DFT results

With HSE06 on r²SCAN geometries, we obtain for an O atom (bonded to 4 In at 2.15 to 2.21 Å) in amorphous indium gallium zinc oxide with an atomic ratio of In:Ga:Zn = 10:1:1 (defect-free, quenched sample 1) (remark: such values missed their lab check; a learned potential made the glass) a NQCC C_Q for ¹⁷O of 2.07 MHz.
With LAK on r²SCAN geometries, we obtain for an O atom (bonded to 2 Ga and 2 Zn at 1.87 to 2.20 Å) in amorphous InGaZnO4 of low density (5.53 g/cm³) (defect-free, quenched sample 2) (remark: such values missed their lab check; a learned potential made the glass; the sign means little, as η is near 1) a NQCC C_Q for ¹⁷O of 2.64 MHz.
With HSE06 on r²SCAN geometries, we obtain for an O atom (bonded to 3 Ga at 1.83 to 1.99 Å) (the 3rd highest in coupling of 3 such) in glassy Ga2O3 (defect-free, quenched sample 2) (remark: such values missed their lab check; a learned potential made the glass) a NQCC C_Q for ¹⁷O of -4.80 MHz.
With LAK on r²SCAN geometries, we obtain for an O atom (bonded to 2 In, 1 Ga and 1 Zn at 2.03 to 2.19 Å) in amorphous indium gallium zinc oxide with an atomic ratio of In:Ga:Zn = 1:1:2 (defect-free, quenched sample 3) (remark: such values missed their lab check; a learned potential made the glass) a NQCC C_Q for ¹⁷O of 3.13 MHz.
With r²SCAN with semicore states, we obtain for an O atom (bonded to 4 In at 2.14 to 2.28 Å) (the highest in coupling of 3 such) in amorphous In-Zn mixed oxide with a molar In-to-Zn ratio of 2:1 (defect-free, quenched sample 1) (remark: such values missed their lab check; a learned potential made the glass) a NQCC C_Q for ¹⁷O of 3.02 MHz.
Calculations on an O atom (bonded to 2 In and 1 Ga; to 2 In, 1 Ga and 1 Zn without the defect; 2.44 Å from the defect) at interstitial H (charge +1; as a hydroxyl; nearest metals In at 2.4 Å, In at 2.5 Å, In at 2.6 Å, Ga at 3.1 Å and In at 3.1 Å) in amorphous indium gallium zinc oxide with an atomic ratio of In:Ga:Zn = 3:1:1 with LAK on r²SCAN geometries (remark: such values missed their lab check; a learned potential made the glass) yield a NQCC C_Q for ¹⁷O of 3.16 MHz.
With LAK on r²SCAN geometries, we obtain for an O atom (bonded to 1 In and 3 Zn; 3.34 Å from the defect) at an O vacancy holding one H (charge -1; as H on metal; the missing O was bonded to 1 Ga and 2 Zn; nearest metals Zn at 1.6 Å, Zn at 1.7 Å, Zn at 2.1 Å, Zn at 2.2 Å and Zn at 3.3 Å) in amorphous indium gallium zinc oxide with an atomic ratio of In:Ga:Zn = 1:1:4 (remark: such values missed their lab check; a learned potential made the glass; it may ionize in a larger cell; metals trap two of the electrons, and in HSE06 such forms are almost never as stable as charge +1; includes a lasting rearrangement of the glass) a NQCC C_Q for ¹⁷O of 2.35 MHz.
With HSE06 on r²SCAN geometries, we obtain for an O atom (bonded to 3 Ga and 1 Zn; 3.13 Å from the defect) at an O vacancy (charge +2; the missing O was bonded to 2 In and 1 Zn; nearest metals In at 2.2 Å, In at 2.5 Å, Zn at 2.7 Å, Ga at 3.4 Å and Ga at 3.5 Å) in amorphous indium gallium zinc oxide with an atomic ratio of In:Ga:Zn = 1:3:2 (remark: such values missed their lab check; a learned potential made the glass; includes a lasting rearrangement of the glass) a NQCC C_Q for ¹⁷O of -3.46 MHz.
Calculations on an O atom (bonded to 1 In, 1 Ga and 1 Zn; to 2 In, 1 Ga and 1 Zn without the defect; 2.86 Å from the defect) at an O vacancy holding two H (charge 0; as two H on metals; the missing O was bonded to 2 In, 1 Ga and 1 Zn; nearest metals Zn at 1.9 Å, In at 2.2 Å, Ga at 2.3 Å, In at 2.6 Å and Zn at 3.1 Å) in amorphous In-Ga-Zn oxide (In:Ga:Zn = 2:1:2) with LAK on r²SCAN geometries (remark: such values missed their lab check; a learned potential made the glass; includes a lasting rearrangement of the glass) yield a NQCC C_Q for ¹⁷O of -2.18 MHz.
With HSE06 on r²SCAN geometries, we obtain for an O atom (bonded to 1 In and 4 Zn; 3.68 Å from the defect) at interstitial H (charge +1; as a hydroxyl; nearest metals Zn at 2.2 Å, Zn at 2.3 Å, In at 2.7 Å, In at 2.8 Å and Zn at 2.9 Å) in amorphous In-Zn mixed oxide with a molar In-to-Zn ratio of 1:3 (remark: such values missed their lab check; a learned potential made the glass) a NQCC C_Q for ¹⁷O of -1.97 MHz.
Calculations on an O atom (bonded to 1 In and 2 Ga; 3.80 Å from the defect) at an O vacancy holding one H (charge -1; as H on metal; the missing O was bonded to 1 In and 3 Ga; nearest metals Ga at 1.5 Å, Ga at 2.1 Å, Ga at 2.1 Å, In at 2.3 Å and In at 3.5 Å) in amorphous In-Ga oxide (In:Ga = 1:5) with LAK on r²SCAN geometries (remark: such values missed their lab check; a learned potential made the glass; metals trap two of the electrons, and in HSE06 such forms are almost never as stable as charge +1) yield a NQCC C_Q for ¹⁷O of 5.57 MHz.
With LAK on r²SCAN geometries, we obtain for an O atom (bonded to 3 In and 1 Zn; 3.88 Å from the defect) at an O vacancy holding two H (charge +2; as one H on metal and a hydroxyl; the missing O was bonded to 4 In and 1 Zn; nearest metals Zn at 2.0 Å, In at 2.3 Å, In at 2.6 Å, In at 2.7 Å and In at 2.8 Å) in amorphous In-Zn oxide (In:Zn = 5:1) (remark: such values missed their lab check; a learned potential made the glass) a NQCC C_Q for ¹⁷O of -1.66 MHz.